Computed values

1. magnesium cobalt copper boride (MgCoCu2B) [#123]: PET-OMat-S (machine-learned potential) formation enthalpy 0.00 eV atom⁻¹
2. nickel antimonide (Ni3Sb4) [#12]: MACE-MPA-0 (machine-learned potential) formation enthalpy -0.16 eV atom⁻¹
3. ZrSn3Se8 [P-3m1]: DFT-LDA (remark: doubtful: it includes the strain energy of another functional's geometry) formation enthalpy -0.52 eV atom⁻¹
4. Ba-La-Cu compound Ba3LaCu4 [#123]: PET-OMat-S (machine-learned potential) formation enthalpy 0.02 eV atom⁻¹
5. AuAlGeSe4 [I-4]: hybrid DFT (HSE06) formation enthalpy -0.50 eV atom⁻¹
6. Sr-Au-Bi compound SrAuBi [#129]: DFT (PBEsol) formation enthalpy -0.64 eV atom⁻¹
7. Sr-Zn-Ga compound Sr4Zn3Ga [#25]: DFT (r2SCAN) formation enthalpy -0.27 eV atom⁻¹
8. vanadium hafnium tantalum silicide (VHf2TaSi4) [#47]: PET-OMAD-S (machine-learned potential) formation enthalpy -0.39 eV atom⁻¹
9. magnesium mercury tin oxide (MgHgSn2O6) [#146]: MACE-MPA-0 (machine-learned potential) formation enthalpy -1.72 eV atom⁻¹
10. silver cadmium tin selenide (Ag2CdSnSe4) [#39]: PET-OMat-S (machine-learned potential) formation enthalpy -0.29 eV atom⁻¹; vs observed: Ag2CdSnSe4 (orthorhombic, Cmc21): formation enthalpy -300.8 kJ/mol (298 K, EMF)
11. Ni-Cu compound NiCu6 [#69]: DFT (r2SCAN) formation enthalpy 0.05 eV atom⁻¹
12. Ta-Pd-Pt compound Ta3PdPt2 [#123]: DFT (PBEsol) formation enthalpy -0.55 eV atom⁻¹
13. ZrIrCo [Imma]: PET-OMat-S (machine-learned potential) formation enthalpy -0.59 eV atom⁻¹
14. C8H7PO2 [#4]: rVV10 formation enthalpy -0.21 eV atom⁻¹
15. V-Cr-Ir compound VCrIr6 [#123]: DFT (PBEsol) formation enthalpy -0.34 eV atom⁻¹
16. Al4CuPtCaSr [#5], C2 order: BEEF-vdW (remark: doubtful: it includes the strain energy of another functional's geometry) formation enthalpy -0.52 eV atom⁻¹